Calculated properties

rearranged form of bare monoclinic HfO2(001), after replacing 5.7 O per nm² by S, 1.05 nm² cell
functional: r2SCAN+rVV10
remark: a rebuilt layer, which a real surface needn't reach
highest occupied state of the slab's upper half relative to the vacuum level: -7.12 eV
CBM of the slab's upper half vs. vacuum: -4.38 eV

rock salt GaN with Mg on 16.7% of the cation sites and Nb on 8.33% of the cation sites, stress-free, one quasi-random Ga36Mg8Nb4N48 cell
functional: DFT-PBEsol
remark: the same calculation in r2SCAN+rVV10 missed its lab check
energy relative to the wurtzite phase: 516.1 meV per formula unit

pristine Pt(111), ordered monolayer of the thiol C8H18S (R-SH → RS* + ½ H2, R = octyl)
functional: rev-vdW-DF2
remark: this kind of calculation missed its lab check
surface coverage that minimizes the energy per molecule (out of 3.75, 4.28 and 5): 3.75 molecules/nm²

Pt adatom on free-standing monolayer 2H-MoSe2
functional: r2SCAN+rVV10
most stable charge state for E_F at midgap: 0.00 e

o-Hf0.5Zr0.5O2 (Pca2₁, polar) with 3.12% of O sites vacant and uncompensated, (001) film at +2% biaxial strain, one quasi-random Hf16Zr16O62 cell
functional: r2SCAN+rVV10
remark: not checked against measurements
mean static dielectric constant at fixed strain: 25.0
static dielectric constant perpendicular to the film plane at constant strain: 25.4
orientationally averaged ε_∞: 5.30
static relative permittivity ε_r along the long axis a at constant strain: 21.8
static relative permittivity ε_r along the b axis at constant strain: 27.9
static dielectric constant along the polar c axis at fixed strain: 25.4

sapphire (Al2O3), C at the Al position next to Si at the Al position (C_Al–Si_Al), charge +2
functional: DFT-r2SCAN
remark: such values missed their lab check, which had only other elements
initial-state Al 2p core-level binding-energy shift relative to the perfect crystal, averaged over 2 atoms 3.1 Å from the defect center: 0.30 eV
initial-state Al 2p core-level binding-energy shift relative to the perfect crystal, averaged over 3 atoms 3.8 Å from the defect center: 0.98 eV

clean Si(001)-(2×1) surface with Ge as the topmost atomic layer, reaction Si2H6(g) → Si2H5* + H* (dissociative adsorption) at the two atoms of one dimer (bare Ge and bare Ge), 2.36 nm² cell
functional: transition-state theory on RPBE//r2SCAN+rVV10
remark: r2SCAN+rVV10 missed its lab check on barriers
decadic logarithm of the rate per available site in 1/s, from the gas phase over the barrier, at 1 Torr and 400 °C: -4.2
decadic logarithm of the rate per available site in 1/s, from the gas phase over the barrier, at 1 Torr and 600 °C: -2.8
decadic logarithm of the rate per available site in 1/s, from the gas phase over the barrier, at 1 Torr and 800 °C: -1.9
decadic logarithm of the rate per available site in 1/s, from the gas phase over the barrier, at 1 Torr and 1000 °C: -1.2

Zn(C2H5)2_ads on iridium (111)
functional: RPBE//rev-vdW-DF2
remark: the same calculation in rev-vdW-DF2 missed its lab check; some starts fell apart, so it may be short-lived
chemisorption or physisorption energy (negative if bound): -0.04 eV
reaction energy of formation from solid zinc, gaseous CH4 and gaseous H2: 3.73 eV

the gas-phase ion-pair formation e⁻ + AlH(PH3) → AlH⁻ + PH3⁺ + e⁻
functional: CCSD(T)//ωB97X-D3(BJ)
remark: not checked against measurements
0 K thermochemical threshold energy: 9.82 eV

monoclinic (P21/c) Hf0.5Zr0.5O2 with Y on 12.5% of the cation sites and compensating vacancies on 3.12% of the O sites, clamped to the polar phase's (001) plane at +2% biaxial strain, in its own lowest orientation, one quasi-random Hf14Zr14Y4O62 cell
functional: r2SCAN+rVV10
effective coordination number (ECN) of O: 3.4
mean bond distance of O to its bonded neighbours: 2.140 Å

rocksalt MgO, H_i migration, path: the lowest for long-range travel, charge +1
functional: DFT-PBEsol
remark: a rival form or path lies close; not checked against measurements
migration volume (positive if pressure raises the barrier): -0.3 Å^3
dE_m/dε for in-plane biaxial strain, (001) plane (ε > 0 in tension, min. over orientations): -27 meV/%
dE_m/dε for in-plane biaxial strain, (001) plane (ε > 0 in tension, max. over orientations): 20 meV/%
min. dE_m/dε over orientations (uniaxial stress ∥ [110], tensile ε > 0): -82 meV/%
maximum strain derivative of the migration barrier over orientations, uniaxial stress along [110] (tensile strain positive): 56 meV/%

adsorbed CF3COOH on Si(111):H with every surface Si site bearing one H, coverage 0.87 per nm², reacted: C2H2O2F3 (with H from the surface, on Si)
functional: RPBE-D3//r2SCAN+rVV10
remark: not checked against measurements; other products may be lower
reactive chemisorption energy, gas-phase reference (negative = exothermic): -1.07 eV

gaseous Zr2F8 in the saturated vapor over solid ZrF4, framework structure, space group P42/m, 8 formula units per primitive cell
functional: r2SCAN+rVV10//rev-vdW-DF2
remark: the same calculation in rev-vdW-DF2 missed its lab check on differences between like compounds; melting and decomposition are ignored
mol. frac. at temp. where VP is 1 Torr: 0.00036

180° domain wall parallel to (11-20) in Ga0.500Sc0.500N (wurtzite, P6_3mc), the armchair inversion boundary, one random arrangement of 240 sites
functional: r2SCAN+rVV10
mean Ga bond length inside a domain: 1.971 Å
mean Sc bond length inside a domain: 2.086 Å
mean bond length d_av of Ga in the domain-wall layer: 1.972 Å
mean bond length d_av of Sc in the domain-wall layer: 2.094 Å

gaseous FeF2(CO)3, name: tricarbonyldifluoroiron
functional: PBE0-D3(BJ)//ωB97X-D3(BJ)
remark: not checked against measurements
vertical ionization potential: 8.97 eV
EA_vert: 0.64 eV

non-crystalline In–Ga–Zn oxide with [In]:[Ga]:[Zn] = 2:1:1, In atom (bonded to 5 O at 2.02 to 2.22 Å), defect-free, quenched sample 6
functional: DFT-r2SCAN
remark: such values missed their lab check, which had only other elements; a learned potential made the glass
¹¹⁵In nuclear quadrupole coupling constant (C_Q): 314 MHz
quadrupole asymmetry parameter η: 0.84

low-density non-crystalline InGaZnO4 (mass density 5.53 g/cm³), O atom (bonded to 2 In and 1 Ga; 3.78 Å from the defect) at an O vacancy holding one H (charge -1; as H on metal; the missing O was bonded to 4 In; nearest metals In at 1.9 Å, In at 2.0 Å, In at 2.5 Å, In at 2.7 Å and Ga at 3.6 Å)
functional: DFT-r2SCAN
remark: not checked against measurements; a learned potential made the glass; metals trap two of the electrons, and in HSE06 such forms are almost never as stable as charge +1; includes a lasting rearrangement of the glass; without the cell's charged background, about 0.2 eV higher per unit of positive charge; with the core hole its sign may differ
O 1s BE shift (initial state only) vs. mean O BE of the defect-free film: -0.10 eV
initial-state O 1s core-level binding energy shift relative to the same atom in the defect-free structure: -0.49 eV

α-cristobalite SiO2(101) surface with 4.9 single silanols/nm², etch step (*CH2)(*O)2SiF + HCl(g) → (*CH2)(*O)SiClF + *OH (HCl breaking the Si-O back bond; CH2 in place of one of the site's O neighbours), 1.63 nm² cell
functional: HSE06-D3(BJ)//r2SCAN+rVV10
remark: r2SCAN+rVV10 missed its lab check on barriers
activation energy E_a with respect to the adsorbed reactant state: 1.53 eV
saddle-point energy relative to the separated-reactant asymptote: 1.15 eV
energy barrier for the reverse reaction: 0.37 eV

gaseous Ga2(hmds)2(C7H17N2)2H2 (C7H17N2 has SMILES CN(C)CC(C)(C)C[NH-]), from the crystal with space group P21/c, 2 formula units per primitive cell
functional: rev-vdW-DF2
molecular dipole moment: 0.00 D
mean bond length ⟨d(Ga–N)⟩: 1.980 Å

non-crystalline In–Ga–Zn oxide with [In]:[Ga]:[Zn] = 1:1:4, Zn atom (neighbours O at 1.91, 1.96, 1.96 and 2.15 Å; nearest metal Zn at 2.87 Å; 2.56 Å from the defect) at interstitial H (charge +1; as a hydroxyl; nearest metals Zn at 2.5 Å, Zn at 2.5 Å, Zn at 2.6 Å, Zn at 2.7 Å and Ga at 3.2 Å)
functional: HSE06 on r2SCAN geometries
remark: such values missed their lab check; a learned potential made the glass
⁶⁷Zn quadrupolar coupling constant C_Q: -22.6 MHz
quadrupole asymmetry parameter η: 0.86

step in which adsorbed MoF6 and adsorbed Zn react to give adsorbed MoF5 and adsorbed ZnF on Mo(110)
functional: RPBE//rev-vdW-DF2
remark: an adsorbed state has a lower form, perhaps behind a barrier; only an estimate, as no saddle converged; further bonds break past the saddle
ΔE‡ from the separately adsorbed reactants: 0.35 eV

SiO2 layer on Si(001) (model no. 3), Si dangling bond (backed by three Si, a centre of the Pb family) with B in place of the Si near the interface, 0.9 Å into the Si from interface 1
functional: TASK
remark: one site in one model; shallow levels aren't counted
thermodynamically stable charge state with the Fermi level at the Si valence band maximum: 0.00 e
stable charge state with the Fermi level at the conduction band minimum of Si: -1 e

Be-doped tetragonal (P42/nmc) Hf0.5Zr0.5O2 with Be on 3.12% of cation sites and compensating vacancies on 1.56% of O sites, stress-free, one quasi-random Zr16Hf15BeO63 cell
functional: r2SCAN+rVV10
remark: this method missed its lab check; the tetragonal cell is distorted, and is tetragonal only on average; the cell is held, and may deform if free
mean static dielectric constant at fixed strain: 40.3
ε_min^S (static, smallest principal value): 19.5
ε_2^S (static, ε_1^S ≤ ε_2^S ≤ ε_3^S, principal values): 47.8
maximum principal static dielectric constant, strain-clamped: 53.7

formation of adsorbed carbon and boron atoms from adsorbed BC on silicon-terminated NiSi2(111)
functional: harmonic transition-state theory on optB88-vdW//rev-vdW-DF2
remark: the same calculation in rev-vdW-DF2 missed its lab check on barriers
base-10 logarithm of the forward reaction rate constant in s⁻¹ at 200 °C: -10.0
base-10 logarithm of the forward reaction rate constant in s⁻¹ at 300 °C: -6.0
base-10 logarithm of the forward reaction rate constant in s⁻¹ at 400 °C: -3.1

the Σ37 (610)[001] symmetric tilt grain boundary in CsCl-type RhAl
functional: DFT-r2SCAN
remark: not checked against measurements
separation work: 3.86 J/m^2

an isolated pair of neutral Nb and Ba atoms, lowest electronic state found, spin-unrestricted
functional: scalar-relativistic LDA
remark: unlike r2SCAN's
N↑ − N↓ at 2.2 Å separation: 1

gas-phase dissociative electron attachment e⁻ + Mo(NtBu)(NMe2)2 → Mo(NMe2)2 + NtBu⁻
functional: B2GP-PLYP-D3(BJ)//ωB97X-D3(BJ)
remark: not checked against measurements; the double hybrid and the other functionals disagree; a ground state's spin is unsure
0 K thermochemical threshold energy: 4.95 eV

O interstitial in amorphous In-Ga-Zn-O (In:Ga:Zn = 4:2:3), at a site where it rests at charge 0 as a peroxide ion, with O bonded to Zn at 1.91 Å, Zn at 2.05 Å, and O bonded to In at 2.13 Å, In at 2.28 Å, In at 2.52 Å
functional: HSE06 (relaxed in HSE06)
remark: a learned potential made the glass; not checked against measurements, and a related check on crystals missed; one site in one model
effective two-electron correlation energy (U_eff): -1.53 eV

rutile SnO2(110) fluorinated to a coverage of 9.3 F atoms/nm², ligand transfer F* + BCl3 → Cl* + BFCl2, which hands Cl to a top Sn atom (originally bonded to 5 O and 1 F), 1.29 nm² cell
functional: r2SCAN+rVV10
remark: sensitive to the slab's thickness
zero-point energy change upon adsorption prior to reaction: 0.02 eV
zero-point contribution to the reaction energy with reactants and products both at infinite separation: 0.02 eV

F atom loss from gaseous LuOF to form LuO
functional: CCSD(T)//ωB97X-D3(BJ)
remark: not checked against measurements
D_0: 5.68 eV

Al3Os2 in I4/mmm, tetragonal, anti-site disordering, long-range order parameter 0.75, where 1 is ordered and 0 random, begun with parallel moments
functional: LDA on PBEsol geometries
electronic density of states at the Fermi energy, N(E_F): 0.37 states/(eV atom)
total energy per atom referenced to the perfect lattice: 0.171 eV per atom

SiC in F-43m, cubic, perfect 0° (screw) dislocation, Burgers vector 1/2⟨110⟩, line along ⟨110⟩, core structure: shuffle set, in the middle of a six-membered ring, dipole array with cores 15 Å apart
functional: HSE06 on r2SCAN geometries
remark: not checked against measurements
total dislocation energy per unit length, core plus elastic: 2.167 eV/Å